DFT results

We ran PET-OMAD-S (machine-learned potential) on C3 Si1 (P31m) and found that its cell volume per atom is 8.0 Å3/atom.